Calculated properties

r2SCAN predicts that a (1 1 2)-oriented tetragonal pentatantalum trisilicide surface has a surface formation energy of 2.42 J/m^2. r²SCAN+rVV10 gives a (1 1 0)-oriented Y₃GaO surface in Cmcm a surface formation energy of 1.30 J/m^2. r²SCAN+rVV10 gives a (1 3 1)-oriented Zr₂Ga₃ surface in Fdd2 a surface formation energy of 2.05 J/m^2. r²SCAN+rVV10 gives the (10-1) surface of InRe4C14O14I3 in C2/c a surface formation energy of 0.10 J/m^2. r²SCAN+rVV10 gives a (2 1 0)-oriented SrGeSe₂ surface in P2₁/c a surface formation energy of 0.49 J/m^2. r2SCAN gives the (101) surface of GdB2O4F in P21/c a surface formation energy of 0.90 J/m^2. r2SCAN predicts that a (3 1 1)-oriented Tl₄Nb₄O₁₃ surface in F-43m has a surface formation energy of 0.68 J/m^2. r2SCAN predicts that a (1 0 3)-oriented ZrPdGa₂ surface in Pnma has a surface formation energy of 1.67 J/m^2. r²SCAN+rVV10 gives a (10-10)-oriented wurtzite mercury telluride surface in P6₃mc a surface formation energy of 0.22 J/m^2. LDA gives a (3 1 0)-oriented CsCl-type ZrZn surface a surface formation energy of 2.15 J/m^2. r2SCAN gives a (0 0 1)-oriented tricobalt phosphide surface in I-4 a surface formation energy of 1.89 J/m^2. r2SCAN predicts that a (1 0 2)-oriented CaCuZnGe₂ surface in I-4m2 has a surface formation energy of 0.95 J/m^2. PBEsol predicts that a (20-21)-oriented Ti₂InN MAX phase surface has a surface formation energy of 1.77 J/m^2. r²SCAN+rVV10 gives the (103) surface of Li2TaO3 in Immm a surface formation energy of 1.31 J/m^2. r2SCAN gives a (1 2 0)-oriented magnesium tin nitride surface in Pna2₁ a surface formation energy of 1.75 J/m^2. r2SCAN predicts that the (20-21) surface of YCo6P4 in P-6m2 has a surface formation energy of 1.61 J/m^2. r2SCAN predicts that the (01-12) surface of Ag3SnTe3 in R-3 has a surface formation energy of 0.27 J/m^2. r2SCAN gives a (2 1 1)-oriented C15 ScAl₂ surface in Fd-3m a surface formation energy of 1.50 J/m^2. r2SCAN predicts that a (1 1 0)-oriented Hf₃Te surface in I-4 has a surface formation energy of 0.78 J/m^2. r²SCAN+rVV10 predicts that a (1 1 -1)-oriented Sr₁₉Al₉N₉ surface in C2/m has a surface formation energy of 0.69 J/m^2. r2SCAN gives a (2 1 1)-oriented Y₂Ni₂In surface in P4/mbm (ISPIN = 1) a surface formation energy of 1.25 J/m^2. r2SCAN predicts that a (4 0 -1)-oriented In₃Ga₅O₁₂ surface in Cm has a surface formation energy of 0.81 J/m^2. r²SCAN+rVV10 predicts that a (0 2 3)-oriented samarium(III) bromide surface in Cmcm has a surface formation energy of 0.25 J/m^2. r2SCAN gives a (1 1 0)-oriented B2 ZrRu surface a surface formation energy of 2.27 J/m^2.